Within r2SCAN, IrCeSb (space group Pnma, #62) is found to have a DOS(E_F) of 1.06 per eV per atom. Within r²SCAN+rVV10, CuRb2I2Cl2 (space group Cmce, #64) is found to have an electron density-of-states effective mass of 13 m_0, an effective density of states in the conduction band at 300 K of 1.2e+21 cm^-3, a gap to the next-higher conduction band in the same spin channel of 0.00 eV, an effective mass (holes) of 4.1 m_0, a hole density-of-states effective mass of 7.2 m_0 and a hole effective density of states (Nv) at 300 K of 4.8e+20 cm^-3.